Computed values

Compound	Symmetry	Functional	Remark	Result
rhombohedral Sn₂GePb₇	R3m	DFT-PBEsol	-	volume per atom 37.9 Å³/atom
tetragonal PtNb₂	I4/mcm	DFT (r2SCAN)	without LO-TO splitting	highest-frequency Γ mode without LO–TO splitting 264 cm⁻¹
monoclinic ZnSn₃O₄	Pm	DFT (r2SCAN)	-	me* 0.50 mₑ
cubic ScAgCsFrCl₆	F4̄3m	PBEsol+SOC	-	elastic modulus C44 11.90 GPa; Poisson's ratio (Voigt–Reuss–Hill average) 0.342; longitudinal acoustic velocity (polycrystalline average) 3.292 km/s; speed of sound (shear waves, polycrystal) 1.613 km/s; Debye temperature from elastic constants 178.2 K